{"formula": "monoclinic S1 Se1 Sn1", "sg": "P21/m, No. 11", "case": "biaxially strained by +1.6% in the (100) plane", "xc": "r²SCAN+D3(BJ)", "computed lowest direct bandgap [eV]": 1.238}
{"formula": "ZrWMo2N4", "sg": "P2/m", "case": "+3% uniaxial strain along [010], other dimensions held", "xc": "DFT-PBE", "density of electronic states g(E) within roughly 0.2 eV on either side of the Fermi level [states/eV per atom]": 0.471}
{"formula": "orthorhombic Co1 Fe1", "sg": "Imma, No. 74", "observed": "Co1 Fe1 (phase not stated): density 8.3 g/cm³ (Permendur, nominal 50% Co)", "xc": "DFT-PBEsol", "ρ [g/cm3]": 8.709, "average nearest-neighbor distance ⟨d_NN⟩ [Å]": 2.413, "lattice constant a [Å]": 2.787, "b-axis length [Å]": 3.955, "c-axis lattice parameter [Å]": 7.940, "avg. NN distance at the Co site (12 neighbors) [Å]": 2.545}
{"formula": "rhombohedral Al7 As6 Sb1", "sg": "R3m, No. 160", "xc": "DFT-PBE", "electron effective mass m* [m₀]": 0.33}
{"formula": "germanium monoxide", "case": "freestanding sheet", "xc": "DFT-PBE", "remark": "doubtful", "average two-dimensional elastic modulus E_2D [N/m]": 56.06}
{"formula": "cubic Ag1 Cl6 Cs2 La1", "sg": "Fm-3m, No. 225", "xc": "PBEsol+D3(BJ)", "remark": "doubtful: it includes the strain energy of another functional's geometry", "formation energy per atom [eV/atom]": -1.98}
{"formula": "TaNbW2", "sg": "F-43m", "case": "at 12 GPa", "xc": "DFT-PBE", "density of electronic states g(E) within roughly 0.2 eV on either side of the Fermi level [states/eV per atom]": 0.638, "average v_F [10⁵ m/s]": 7.340}
{"formula": "monoclinic Re1 Se4 W1", "sg": "P21/m, No. 11", "case": "at 4 GPa", "xc": "PBE+D3(BJ)", "mean atomic volume [Å^3/atom]": 19.0}